Computed values

| Crystal | System | Theory | Remark | Result |
|---|---|---|---|---|
| (001)-oriented polar orthorhombic Hf0.5Zr0.5O2 (space group Pca2_1) between short-circuited (110)-oriented tungsten electrodes | 8 cation planes thick, ordered alloy, bcc W strained to fit the film, abrupt single-domain model, polarization counted from cubic fluorite, with Ta in place of all the outermost cations and 1/2 O added for each outermost cation at its top interface, polarized toward the top interface, at the interface that the polarization points toward | r²SCAN+rVV10 | not checked against measurements | areal density of O(film)–W(electrode) contacts 15.1 per nm²; shortest distance from a film oxygen atom to an electrode tungsten atom 2.00 angstrom; mean interfacial bond length between film O and electrode W 2.17 angstrom; areal density of Ta(film)–W(electrode) contacts 29.0 per nm²; shortest distance from a film tantalum atom to an electrode tungsten atom 2.67 angstrom; mean interfacial bond length between film Ta and electrode W 3.26 angstrom |
| (001)-oriented polar orthorhombic ZrO2 (space group Pca2_1) between short-circuited (110)-oriented tungsten electrodes | 8 cation planes thick, bcc W strained to fit the film, abrupt single-domain model, polarization counted from cubic fluorite, at the interface that the polarization points toward | r²SCAN+rVV10 | not checked against measurements | areal density of O(film)–W(electrode) contacts 8.8 per nm²; shortest distance from a film oxygen atom to an electrode tungsten atom 2.01 angstrom; mean interfacial bond length between film O and electrode W 2.08 angstrom; areal density of Zr(film)–W(electrode) contacts 28.8 per nm²; shortest distance from a film zirconium atom to an electrode tungsten atom 2.84 angstrom; mean interfacial bond length between film Zr and electrode W 3.26 angstrom |